First-principles data

Crystal, Symmetry, Theory, Mass per unit volume [g/cm³], Energy above the lowest-energy combination of other phases [meV/atom], Atomisation energy per atom [eV per atom]
Al2GeS, I-42d, r2SCAN+rVV10, 3.03, 47, 4.16